{"formula": "monoclinic HgLiRbBr4", "sg": "#11", "xc": "r2SCAN+rVV10", "E_form [eV/atom]": -1.28}
{"formula": "orthorhombic Mo3V", "sg": "#71", "xc": "r²SCAN", "E_form [eV/atom]": -0.10}